Simulation summary

According to PBEsol, the (010) platinum digermanide surface (No. 58) (9.3 Å thick) has a specific surface energy of 1.33 J m-2.
At the vdW-DF-cx level, the (100) PbFCl-type BaFCl surface (8.9 Å thick) (remark: doubtful: it includes the strain energy of another functional's geometry) shows a specific surface energy of 0.60 J m-2.
At the PBEsol level, the (001) VCa₂N₃ surface (No. 15) (17.2 Å thick) shows a specific surface energy of 1.15 J m-2.
At the PBE level, the (110) FeMnV₂ surface (No. 123) (8.0 Å thick) (remark: doubtful: it includes the strain energy of another functional's geometry) shows a specific surface energy of 2.67 J m-2.
According to MACE-MPA-0 (machine-learned potential), the (10-10) AlGaInAs₃ surface (No. 186) (7.1 Å thick) has a specific surface energy of 0.47 J m-2.
At the MACE-MPA-0+D3(BJ) (machine-learned potential) level, the (100) In₂SeS surface (No. 31) (4.0 Å thick) shows a specific surface energy of 0.28 J m-2.
According to r²SCAN+SOC, the (10-11) surface of Ta2C (R-3m) (13.2 Å film) (remark: doubtful: it includes the strain energy of another functional's geometry) has a specific surface energy of 2.62 J m-2.
According to PBEsol, the (10-10) YLu surface (No. 166) (7.0 Å thick) has a specific surface energy of 1.22 J m-2.
According to PET-MAD-S 1.6+D3(BJ) (machine-learned potential), a (001) slab of oldhamite (calcium sulphide) (5.6 Å thick) has a specific surface energy of 0.65 J m-2.
At the vdW-DF level, the (110) TaTiGe₂Si₂ surface (No. 22) (4.2 Å thick) (remark: doubtful: it includes the strain energy of another functional's geometry) shows a specific surface energy of 1.02 J m-2.
According to r2SCAN, the (10-10) 2H-gallium(III) phosphide surface (6.6 Å thick) has a specific surface energy of 0.76 J m-2. Measurements on GaP (F-43m) find a surface energy of 0.94 J/m² ((110) face, fracture energy, fracture experiments).
At the PBEsol level, the (100) AgInTe₂ surface (No. 113) (3.7 Å thick) (remark: doubtful: it includes the strain energy of another functional's geometry) shows a specific surface energy of 0.37 J m-2.
At the PBE level, the (10-10) CoRh surface (No. 166) (3.8 Å thick) shows a specific surface energy of 2.24 J m-2.
According to PET-OMAD-S (machine-learned potential), the (100) surface of La3Sc (Imm2) (5.4 Å film) has a specific surface energy of 0.82 J m-2.
According to LAK, the (001) surface of Pb3Se2Te (Immm) (6.6 Å film) (remark: doubtful: it includes the strain energy of another functional's geometry) has a specific surface energy of 0.56 J m-2.
At the MEAM (force field) level, the (001) Cu₃Co surface (No. 15) (5.3 Å thick) shows a specific surface energy of 1.49 J m-2.